Computed values

| Crystal | Space group | Case | Theory | Workfunction [eV] |
|---|---|---|---|---|
| Pt8Al21 | I41/a | (101) surface, ending in Al over PtAl2 | r2SCAN meta-GGA | 4.3 |
| ordered Sr1.5Ca1.5Au2(001) surface | #38 | terminated by Sr2Au2 over Au | r2SCAN meta-GGA | 2.8 |
| SrAuIn | Pnma | (001) surface, ending in In over Au | r2SCAN meta-GGA | 3.8 |
| umangite (Cu3Se2) | - | (110) facet, terminated by Cu2Se2 over Cu | r2SCAN meta-GGA | 5.4 |
| intermetallic Sr2MgPt4Sn3(001) surface | #115 | terminated by Sr over Pt | r2SCAN meta-GGA | 2.0 |
| Sc2MgSi2 (scandium magnesium silicide) | #127 | (110) facet, terminated by Sc over Si | r2SCAN meta-GGA | 2.7 |
| La2Al2Ge | Cmcm | (021) surface, ending in La over La and Al | r2SCAN meta-GGA | 2.6 |
| Mg5Pd2 | P63/mmc | (0001) surface, ending in half a plane of Mg over 3 Mg | r2SCAN meta-GGA | 3.4 |
| Co3SnB (cobalt tin boride) | #221 | (111) facet, terminated by half a layer of B over Co3Sn | r2SCAN meta-GGA | 4.7 |
| SnVO2 (tin vanadium oxide) | #166 | (10-11) facet, terminated by O over V | r2SCAN meta-GGA | 4.7 |
| Ti6SiN4 | Cmcm | (010) surface, ending in 2 Ti over Si | r2SCAN meta-GGA | 4.0 |
| CoIn3 | P42/mnm | (100) surface, ending in 2 In over CoIn2 | r2SCAN meta-GGA | 4.3 |